DFT results

Task: estimate the LDA result for the Al$_{2}$S$_{3}$ (10$\bar{1}$0) surface in R$\bar{3}$c, rhombohedral (7.0 Å slab).
Answer: ionization potential (IP) 6.15 eV